Calculated properties

gas-phase dissociative electron attachment e⁻ + Mo(NtBu)2Me2 → Mo(NtBu)Me2 + NtBu⁻ / B2GP-PLYP-D3(BJ)//ωB97X-D3(BJ) (remark: not checked against measurements; the double hybrid and the other functionals disagree) / thermochemical threshold E_th(0 K) 5.50 eV